{"formula": "amorphous InGaZnO4", "case": "In atom (bonded to 5 O; to 6 O without the defect; 2.73 Å from the defect) at an O vacancy holding two H (charge +2; as one H on metal and a hydroxyl; the missing O was bonded to 2 In and 1 Zn; nearest metals In at 2.0 Å, In at 2.3 Å, Zn at 2.7 Å, Ga at 3.4 Å and Ga at 3.6 Å)", "xc": "HSE06 on r2SCAN geometries", "remark": "such values missed their lab check, which had only other elements; a learned potential made the glass; the structure isn't a minimum in HSE06", "quadrupole coupling C_Q of ¹¹⁵In [MHz]": 125}